[DFT-HSE06] monoclinic Tl2CaZrS4 [C2/c, no. 15]: calculated least direct gap = 2.01 eV
[DFT-r2SCAN] cubic RuGe [Pm-3m, no. 221]: volume = 13.6 Å³ per atom
[DFT-r2SCAN] CuSiPS [R3m]: magnetic moment = 0.00 μB per atom
[DFT-r2SCAN] hexagonal NaZn4AsTe3 [P63mc, no. 186]: formation energy = -0.54 eV per atom
[r²SCAN+D4] monoclinic arsenic sulfoiodide [P21/c, no. 14]: calculated Kane energy of the transition across the least direct gap = 0.01 eV
[DFT-PBEsol] ThAu2 [P6/mmm]: phonon-limited resistivity at 300 K = 18.5 μΩ cm
[PBEsol against the same mixture] Co3B [Pnma], compare: mixture: energy in PBEsol above the mixture of its competing phases = 19 meV per atom
[r²SCAN+rVV10] Rb2CaCl4 [I4/mmm]: density = 2.57 g/cm³, energy above competing phases = 25 meV/atom, cohesive energy = 3.82 eV/atom
[BEEF-vdW against the same mixture] tetragonal Li2TbO2 [I4/mmm, no. 139], compare: mixture: energy in BEEF-vdW above the mixture of its competing phases = 370 meV per atom
[r²SCAN+rVV10] monoclinic Li2AlCl5 [P21, no. 4]: density = 1.91 g/cm³, energy above competing phases = 30 meV/atom, cohesive energy = 3.66 eV/atom
[DFT-r2SCAN] alpha-AgSbS2 [C2/c]: electron effective mass = 0.72 electron masses
[r²SCAN+rVV10] defect chalcopyrite mercury selenogallate [I-4, no. 82]: formation energy = -0.60 eV per atom
[DFT-HSE06] rhombohedral BiHgF3 [R3m, no. 160]: calculated band gap = 3.22 eV
[DFT-HSE06] orthorhombic BiBrCl2 [Pnma, no. 62]: calculated least direct gap = 4.10 eV
[a learned potential, harmonic, on a structure that the potential relaxed and DFT didn't] tetragonal CaSiB5 [P4mm, no. 99]: lowest optical phonon at Γ (negative if imaginary) by a learned potential = 167 cm⁻¹, highest phonon at Γ without the LO shift by a learned potential = 1205 cm⁻¹, lowest phonon among the waves that double the cell (negative if imaginary) by a learned potential = 50 cm⁻¹, most imaginary phonon (negative, or 0 if there is none) by a learned potential = 0 cm⁻¹, top of the phonon spectrum by a learned potential = 1205 cm⁻¹, mean phonon frequency by a learned potential = 527 cm⁻¹
[phonons alone in PBEsol, at 300 K] trigonal NiCuSn2 [P-3m1, no. 164]: mean free path of electrons at 300 K = 15.4 nm
[DFT-r2SCAN] tetragonal Na2CuNbS4 [P-42m, no. 111]: energy above competing phases = 39 meV/atom
[DFT-HSE06] orthorhombic niobia [Pbam, no. 55]: calculated least direct gap = 3.18 eV, density = 5.17 g/cm³, energy above competing phases = 51 meV/atom; vs expt.: Nb2O5 (orthorhombic, Pbam): band gap = 3.5 eV; Nb2O5 (phase not stated): density = 4.6 g/cm³ (given as specific gravity)
[r²SCAN+rVV10] trigonal CuFeGa2Te4 [P3m1, no. 156]: density = 5.74 g/cm³, cohesive energy = 3.38 eV/atom, states at Fermi level = 0.282 per eV per atom
[DFT-r2SCAN] monoclinic BaSc2Si3O10 [P21/m, no. 11] (remark: without LO-TO splitting): highest zone-center phonon = 1086 cm⁻¹
[DFT-r2SCAN] LiZrNSe [Pmmn]: electronic permittivity = 6.93
[DFT-r2SCAN] Mg2Co3Al2 [I4/mmm]: volume = 13.4 Å³ per atom
[DFT-r2SCAN] orthorhombic KTlSe [Pnma, no. 62]: magnetic moment = 0.00 μB per atom
[r²SCAN+rVV10] orthorhombic Cs2MgH4 [Pnma, no. 62]: calculated least direct gap = 4.28 eV
[DFT-HSE06] tetragonal CaZn3O4 [I-42m, no. 121]: calculated band gap = 3.15 eV
[DFT-r2SCAN] orthorhombic Re3Ru [Imm2, no. 44]: magnetic moment = 0.00 μB per atom
[r²SCAN+rVV10] monoclinic gallia: density = 5.98 g/cm³, energy above competing phases = -367 meV/atom, cohesive energy = 5.07 eV/atom; vs expt.: density = 5.88 g/cm³ (β, X-ray density), cohesive energy = 4.94 eV per atom (heats of formation)
[a learned potential, quasi-harmonic to first order, on a structure that the potential relaxed and DFT didn't] cubic CuSc2S4 [Fd-3m, no. 227]: thermal expansion along c at 300 K by a learned potential = 8.4 10⁻⁶/K
[r²SCAN, averaged at 300 K] rhombohedral RbLuO2 [R-3m, no. 166]: mean hole mass = 1.87 mₑ
[DFT-r2SCAN] rhombohedral KCdAs3O6 [R3, no. 146]: density = 3.89 g/cm³, energy above competing phases = 127 meV/atom, cohesive energy = 3.82 eV/atom
[DFT-HSE06] orthorhombic NaLi2AgSe2 [Ibam, no. 72]: calculated least direct gap = 3.48 eV, density = 3.85 g/cm³, energy above competing phases = 23 meV/atom
[DFT-r2SCAN] rhombohedral NaCu2S2 [R3m, no. 160]: magnetic moment = 0.00 μB per atom